Simulation summary

## W(110) (clean surface), reaction Hf(OtBu)4 → Hf(OtBu)3* + OtBu* (Hf(OtBu)4 = tetrakis(tert-butoxo)hafnium) at a full inhibitor layer of butanethiol (bound by BuSH → C4H9* + S* + ½ H2; 2.7 per nm²), less one molecule per cell,, at a gas pressure of 10 Pa, in a 1.48 nm² simulation cell
transition-state theory on r²SCAN+rVV10 results
remark: not checked against measurements; from a constrained structure, not a true saddle; the inhibitors move aside, over an unknown barrier; with estimated vibrations
base-10 logarithm of the Arrhenius A factor for reaction from the adsorbed precursor state in s⁻¹ at 250 °C: 9.8
log10 of the surface reaction rate constant relative to the adsorbed state, k in s⁻¹, T = 250 °C: 0.2

## amorphous SiO2 with 4.1 F per nm², reaction F* + RuO4 → RuO4F* (bound by one of its O in the place of that F), 1.45 nm² cell, gas at 10 Pa
transition-state theory on r²SCAN+rVV10 results
remark: this method missed its lab check on sticking probabilities; one patch of a glass that a learned potential made; the saddle may be that of another motion; the slab has a lower form; with estimated vibrations
base-10 logarithm of the Arrhenius A factor for reaction from the adsorbed precursor state in s⁻¹ at 250 °C: 11.1
log10 of the surface reaction rate constant relative to the adsorbed state, k in s⁻¹, T = 250 °C: -3.2

## a-Si3N4 with an areal density of 4.3 per nm² for NH2 and 4.3 per nm² for NH, reaction Ru(tmm)(CO)3 → Ru(tmm)(CO)2* + CO (Ru(tmm)(CO)3 = tricarbonyl(trimethylenemethane)ruthenium) at a full inhibitor layer of CF3COOH (bound by CF3COOH + NH2* → C2O2F3* + NH3; 3.4 per nm²), at a gas pressure of 10 Pa, in a 1.16 nm² simulation cell
transition-state theory on r²SCAN+rVV10 results
remark: not checked against measurements; its edge-sharing tetrahedra may be unusually reactive; one patch of a glass that a learned potential made; the slab has a lower form; with estimated vibrations
base-10 logarithm of the Arrhenius A factor for reaction from the adsorbed precursor state in s⁻¹ at 250 °C: 13.5
log10 of the surface reaction rate constant relative to the adsorbed state, k in s⁻¹, T = 250 °C: -7.7

## Ru(0001) (clean surface), reaction [CHO2]* + Hf(NMe2)4 → NMe2* + [CHO2]Hf(NMe2)3* (Hf(NMe2)4 = tetrakis(dimethylamido)hafnium) at a full inhibitor layer of HCOOH (bound by HCOOH → CHO2* + ½ H2; 7.6 per nm²), less one molecule per cell,, at a gas pressure of 10 Pa, in a 1.57 nm² simulation cell
transition-state theory on r²SCAN+rVV10 results
remark: not checked against measurements; from a constrained structure, not a true saddle; with estimated vibrations
base-10 logarithm of the Arrhenius A factor for reaction from the adsorbed precursor state in s⁻¹ at 250 °C: 8.6
log10 of the surface reaction rate constant relative to the adsorbed state, k in s⁻¹, T = 250 °C: -3.8

## amorphous Al2O3 with 7.2 OH per 100 Å² of surface, reaction O-H* + MoO2Cl2 → O-MoO2Cl* + HCl at a full inhibitor layer of CF3C2H4SH (bound by CF3C2H4SH + OH* → C3H4SF3* + H2O; 2.7 per nm²), less one molecule per cell,, at a gas pressure of 10 Pa, in a 1.11 nm² simulation cell
transition-state theory on r²SCAN+rVV10 results
remark: not checked against measurements; from a constrained structure, not a true saddle; one patch of a glass that a learned potential made; the slab has a lower form; with estimated vibrations
base-10 logarithm of the Arrhenius A factor for reaction from the adsorbed precursor state in s⁻¹ at 400 °C: 13.2
log10 of the surface reaction rate constant relative to the adsorbed state, k in s⁻¹, T = 400 °C: 4.2

## amorphous HfO2 with 6.7 OH per 100 Å² of surface, reaction O-[C3H9Si]* + Hf(NMe2)4 → O-Hf(NMe2)3* + [C3H9Si]NMe2 (Hf(NMe2)4 = tetrakis(dimethylamido)hafnium) at a full inhibitor layer of (dimethylamino)trimethylsilane (bound by SiMe3(NMe2) + H* → SiC3H9* + C2H7N; 2.5 per nm²), at a gas pressure of 10 Pa, in a 1.19 nm² simulation cell
transition-state theory on r²SCAN+rVV10 results
remark: not checked against measurements; an unconfirmed saddle; one patch of a glass that a learned potential made; other bonds change too; with estimated vibrations
base-10 logarithm of the Arrhenius A factor for reaction from the adsorbed precursor state in s⁻¹ at 250 °C: 9.8
log10 of the surface reaction rate constant relative to the adsorbed state, k in s⁻¹, T = 250 °C: -7.3